orthorhombic MoSSe in #58, Br replacing Se (Br$_{\mathrm{Se}}$), 1 out of 8 | r²SCAN+D3(BJ)-ATM (remark: doubtful: the cell isn't fully relaxed) | cell spin magnetic moment: 0.243 μ_B | maximum site-projected spin moment: 0.094 μ_B
monoclinic Zr$_{2}$S$_{3}$ in #12 | LDA (remark: doubtful: it includes the strain energy of another functional's geometry) | E$_{form}$: -1.90 eV per atom
cubic ordered SnTe$_{0.25}$Se$_{0.75}$ in #221 | r2SCAN | volume per atom: 28.5 Å3/atom
hexagonal Co$_{3}$Zn in #187, neutral Zn-site vacancy (V$_{\mathrm{Zn}}$), simulation box of 36 atoms | r2SCAN (remark: doubtful) | cell spin magnetic moment: 47.73 μ_B
tetragonal Ca$_{2}$YAg in #99, (110) surface plane, thickness t = 5.2 Å | MGGAC | work function Φ: 2.88 eV
monoclinic ordered Sn$_{0.2}$Ge$_{0.6}$Si$_{0.2}$ in #8, neutral Ge-on-Si antisite defect (Ge$_{\mathrm{Si}}$) (site 2 of 2), 30 atoms per supercell, pure elements as reference | PET-OMat-S (machine-learned potential) | formation enthalpy: -0.16 eV
Ca3Nb3Ir6AlZn2 in F222 | r²SCAN+SOC | volume per atom: 19.1 Å3/atom
orthorhombic HfAl$_{2}$Ga in #22 | PBEsol | volume per atom: 16.7 Å3/atom
NbAuAl in P63/mmc, (11-20) surface, 4.4 Å film | PBEsol | work function Φ: 4.79 eV
K2Li3AgV2O8 in P-4 | HSE06 | volume per atom: 13.4 Å3/atom
TiNbMoAl in P4mm, Si substituting for Al, 1 in 8 | r2SCAN | near-Fermi-level density of states (DOS, window half-width ≈ 0.4 eV): 0.520 states/eV per atom
rhombohedral RbSbTe$_{2}$ in #160, (11$\bar{2}$0) surface plane, thickness t = 8.9 Å | HISS | E$_{vac}$ − E$_{CBM}$: 2.65 eV
monoclinic Rb$_{4}$K$_{2}$Fe$_{2}$O$_{5}$ in #8, neutral O-site vacancy (V$_{\mathrm{O}}$) (site 2 of 3), 26 atoms per supercell, pure elements as reference | r²SCAN+rVV10 (remark: doubtful) | formation enthalpy: 5.34 eV
tetragonal SrRh$_{2}$B$_{2}$N in #139, neutral B-site vacancy (V$_{\mathrm{B}}$), 30 atoms per supercell, pure elements as reference | HSE06 (remark: doubtful: it includes the strain energy of another functional's geometry) | formation enthalpy: 4.56 eV
La2ZnSi in P21/m, (010) surface, 8.2 Å film | r2SCAN | work function Φ: 2.58 eV
monoclinic LiAuP$_{2}$ in #12, (010) surface plane, thickness t = 8.0 Å | LDA (remark: doubtful: it includes the strain energy of another functional's geometry) | specific surface energy: 1.03 J m-2
monoclinic Sb$_{4}$O$_{5}$Cl$_{2}$ in #14, S replacing Cl (S$_{\mathrm{Cl}}$), 1 out of 8 | r2SCAN | substitution energy E$_{sub}$: 2.48 eV
monoclinic Mo$_{5}$S$_{7}$SeTe$_{2}$ in #8 | SevenNet-l3i5+D3(BJ) (machine-learned potential) | softest optical mode frequency at q = 0 (negative if unstable): 41.44 cm⁻¹
tetragonal Au$_{4}$Cu in #87 | PET-OMat-S (machine-learned potential) | softest optical mode frequency at q = 0 (negative if unstable): 50.20 cm⁻¹
hexagonal V$_{4}$AuSiC$_{2}$ in #187, (11$\bar{2}$0) surface plane, thickness t = 7.3 Å | r2SCAN | near-Fermi-level density of states (DOS, window half-width ≈ 0.2 eV): 0.769 states/eV per atom
rhombohedral CaB$_{2}$NbO$_{6}$ in #148, neutral Nb-site vacancy (V$_{\mathrm{Nb}}$), simulation box of 40 atoms | PBEsol | near-Fermi-level density of states (DOS, window half-width ≈ 0.4 eV): 0.281 states/eV per atom
Ta2Cr in I4/mmm | PBEsol | near-Fermi-level density of states (DOS, window half-width ≈ 0.4 eV): 1.108 states/eV per atom
orthorhombic YAlN$_{2}$ in #33, (010) surface plane, thickness t = 10.5 Å | r²SCAN+D3(BJ) | ionization potential: 4.04 eV
trigonal HfZrS$_{3}$Te in #164, neutral S-site vacancy (V$_{\mathrm{S}}$) (site 2 of 3), simulation box of 36 atoms | r²SCAN+D3(BJ) | average outward breathing displacement of the defect's nearest neighbours: 0.368 angstrom | maximum host-atom displacement Δr$_{max}$: 0.386 angstrom
tetragonal Ni$_{2}$AuCu in #119, (100) surface plane, thickness t = 7.3 Å | r2SCAN (remark: doubtful) | work function Φ: 4.83 eV
trigonal FeCoNi$_{2}$ in #164, (11$\bar{2}$0) surface plane, thickness t = 7.4 Å | r2SCAN | average distance from each atom to its closest neighbor: 2.393 angstrom | slab thickness between the outermost nuclei: 6.275 angstrom | smallest interatomic separation: 2.318 angstrom
orthorhombic P$_{4}$N$_{6}$O in #58, Se replacing N (Se$_{\mathrm{N}}$) (3-fold site), 1 out of 24 | HSE06 | a: 6.176 angstrom | length of lattice vector b: 6.873 angstrom | c-axis length: 6.887 angstrom | mean distance between the dopant and its 3 nearest neighbours: 2.368 angstrom | per-atom volume change ΔV/V$_{0}$: 1.983 %
BaPd$_{2}$Sb$_{2}$, (100)-oriented slab, ≈7-Å-thick layer | PBEsol | a: 4.712 angstrom | length of lattice vector b: 10.67 angstrom | average distance from each atom to its closest neighbor: 2.788 angstrom | distance between the outermost atomic planes: 5.010 angstrom
tetragonal MnCo$_{5}$Ga$_{2}$ in #139 | PBEsol | bulk modulus B: 205 GPa
monoclinic Al$_{6}$P$_{3}$As$_{2}$Sb in #6, Si replacing Al (Si$_{\mathrm{Al}}$) (site 6 of 6), 1 out of 12 | HSE06 | calculated largest gap near E$_{F}$: 1.040 eV | calculated HOMO-LUMO energy gap ΔE$_{HL}$: 0.000 eV
monoclinic Na$_{2}$ZnO$_{2}$ in #14 | r²SCAN+D4 | calculated largest gap near E$_{F}$: 2.071 eV | calculated HOMO-LUMO energy gap ΔE$_{HL}$: 2.071 eV
chalcopyrite ZnGeP2 in I-42d | evGW0@r²SCAN | calculated largest gap near E$_{F}$: 1.982 eV | calculated HOMO-LUMO energy gap ΔE$_{HL}$: 1.982 eV; vs lab value: band gap 2.2 eV (chalcopyrite, 0 K, direct)